Computed values

tungsten digermanide in I4/mmm, (101) face, slab thickness = 15.3 Å by r2SCAN meta-GGA => density of states within about 0.2 eV of the Fermi level 0.379 states/eV per atom
NpPd3 in P63/mmc, (0001) face, slab thickness = 21.3 Å by DFT-LDA => density of states within about 0.2 eV of the Fermi level 2.987 states/eV per atom, spin polarisation near the Fermi level 93.08 %, largest spin moment on one atom 3.412 μB
BaPt3 in R-3m, (10-10) face, slab thickness = 6.6 Å by r2SCAN meta-GGA => density of states within about 0.2 eV of the Fermi level 0.621 states/eV per atom
Pd5Te in C2/m, (010) face, slab thickness = 11.9 Å by HSE06 hybrid DFT => density of states within about 0.2 eV of the Fermi level 0.430 states/eV per atom
Hf2Zr3C5 in C2/m, (100) surface, 9.5 Å film by WC => density of states within about 0.2 eV of the Fermi level 0.469 states/eV per atom
BaMg2AgGa in I4mm, (100) surface, 4.7 Å film by vdW-DF2 (remark: doubtful) => density of states within about 0.2 eV of the Fermi level 0.808 states/eV per atom
TaNbNi in Fmmm by HSE12s => density of states within about 0.2 eV of the Fermi level 0.854 states/eV per atom
Ti3In, (001)-cut slab, ~10 Å slab cut parallel to {10-10} of the hexagonal parent structure, with Ga occupying the outermost In sites by DFT (PBEsol) => density of states within about 0.2 eV of the Fermi level 1.169 states/eV per atom
MnAu3 in P63/mmc by HSE06 hybrid DFT (remark: not the ground state) => density of states within about 0.2 eV of the Fermi level 0.278 states/eV per atom, spin polarisation near the Fermi level -11.36 %, largest spin moment on one atom 4.545 μB
Ti2PtNiAl2 in P-6m2, (11-20) surface, 8.7 Å film by r2SCAN+rVV10 => density of states within about 0.2 eV of the Fermi level 0.926 states/eV per atom
Y2NiP in Amm2, (010) surface, 11.6 Å film by MGGAC => density of states within about 0.2 eV of the Fermi level 0.831 states/eV per atom
U2Ir2In in P4/mbm by HSE06 hybrid DFT => density of states within about 0.2 eV of the Fermi level 0.653 states/eV per atom, spin polarisation near the Fermi level 28.56 %, largest spin moment on one atom 1.859 μB
NbPd2 in I4/mmm, (110) face, slab thickness = 9.4 Å by r2SCAN meta-GGA => density of states within about 0.2 eV of the Fermi level 0.725 states/eV per atom
CaY2Te3, (010)-cut slab, approximately 9 Å thick, with Mg on the outermost Ca sites by HSE06 hybrid DFT => density of states within about 0.2 eV of the Fermi level 0.441 states/eV per atom
TiNb2 in I4/mmm, (100) face, slab thickness = 11.4 Å by r2SCAN meta-GGA => density of states within about 0.2 eV of the Fermi level 1.199 states/eV per atom
RuRh3Co2 in P3m1, (11-20) surface, 5.3 Å film by HSE06 hybrid DFT => density of states within about 0.2 eV of the Fermi level 0.447 states/eV per atom, spin polarisation near the Fermi level -19.98 %, largest spin moment on one atom 2.257 μB